First-principles data

[GGA-PBEsol] RuNi2Al3 (Cmmm): elastic Debye temperature = 491.6 K
[GGA-PBE] tantalum mononitride, (11-20) surface slab, thickness of about 7 Å, with substitution of the outermost Ta by V: density of states within about 0.2 eV of the Fermi level = 0.315 states/eV per atom, spin polarisation near the Fermi level = 21.10 %, largest spin moment on one atom = 1.058 μB
[GGA-PBEsol] zirconium oxide (100) surface (P42/nmc), t_film = 21.7 Å: calculated smallest direct gap = 3.548 eV [measured: ZrO2 (tetragonal, P42/nmc): smallest direct gap = 5.87 eV (film, nanostructure, 5 nm layers in Al2O3 nanolaminate, Al2O3 absorption subtracted, optical transmission and reflection)]
[PET-OMat-S+D3(BJ) (machine-learned potential)] ordered In0.75Ga0.25S (P3m1): shear modulus (Hill average) = 16.97 GPa, Young's modulus (Hill average) = 43.47 GPa, elastic constant C11 = 78.47 GPa, elastic constant C12 = 28.32 GPa, elastic constant C13 = 14.27 GPa, elastic constant C33 = 43.94 GPa